DFT results

Compound  Symmetry  System  Functional  Remark  Result
tetragonal LiUN2(001) surface  I41/amd, No. 141  t_film = 16.5 Å  PBEsol+D3(BJ)  -  average DOS within approximately ±0.2 eV of the Fermi level 0.913 states/eV per atom; spin polarization near the Fermi level 96.25 %; maximum atom-resolved spin moment 0.843 μ_B
tetragonal TaRhZn2  P4mm, No. 99  neutral Ta vacancy, 32 atoms per supercell, pure elements as reference  PBEsol  -  E_f 2.26 eV
trigonal CoPtNi2Si5  P3m1, No. 156  As incorporated on the Si sublattice (site 5 of 5), substituted fraction x = 1/20  optB88-vdW  -  average DOS within approximately ±0.4 eV of the Fermi level 0.390 states/eV per atom
Hf6SiBi2  P31m  neutral Bi vacancy, 27-atom cell, from the pure elements  HSE06  doubtful: it includes the strain energy of another functional's geometry  E_f 3.43 eV
cubic ScPd2Ga  Fm-3m, No. 225  Pb incorporated on the Ga sublattice, with 25% lead  r²SCAN+rVV10+SOC  -  average DOS within approximately ±0.4 eV of the Fermi level 0.473 states/eV per atom
trigonal Zr3NbAl2C2  P3m1, No. 156  neutral Nb on the Zr site (site 1 of 3), periodic cell with 32 atoms  r²SCAN  -  avg. 1NN radial relaxation around the defect (+ outward, − inward) -0.039 angstrom; max. displacement of host atoms 0.157 angstrom
monoclinic SnSi2Ge6C  Cm, No. 8  -  MACE-MPA-0 (machine-learned potential)  -  longitudinal sound velocity v_l (polycrystalline) 4.654 km/s; transverse wave speed c_T in a polycrystalline solid 2.481 km/s; Debye temperature derived from elastic moduli 298.7 K
laurionite-type BaHOCl  -  -  GW (G0W0 from HSE06)  -  calculated largest energy gap near the Fermi level 7.819 eV; calculated energy separation between the highest filled and lowest empty states 7.819 eV
tetragonal SrTi2Nb2O6  P4/mmm, No. 123  neutral Ti on the Nb site, 44 atoms per supercell, pure elements as reference  r²SCAN  -  E_f -0.90 eV
trigonal SnGe3C2  P3m1, No. 156  -  PET-MAD-S 1.6 (machine-learned potential)  -  atomic volume 16.8 Å3/atom
monoclinic CdMgZnS3  Pm, No. 6  -  PBEsol  -  electron band mass 0.18 m0
MoPt2-type WPt2  -  Ir incorporated on the Pt sublattice, substituted fraction x = 1/18  PET-MAD-S 1.6 (machine-learned potential)  -  substitution energy E_sub 0.20 eV
tetragonal Sc2IrO6  P42/mnm, No. 136  -  r²SCAN+rVV10  -  average DOS within approximately ±0.4 eV of the Fermi level 0.586 states/eV per atom
tetragonal TaCo3  I4/mmm, No. 139  -  BEEF-vdW  doubtful: it includes the strain energy of another functional's geometry  E_form -0.12 eV/atom
triclinic Ta7Mo  P-1, No. 2  -  r²SCAN  -  average DOS within approximately ±0.4 eV of the Fermi level 1.155 states/eV per atom
tetragonal V5S4  I4/m, No. 87  -  PBEsol  -  average DOS within approximately ±0.4 eV of the Fermi level 0.618 states/eV per atom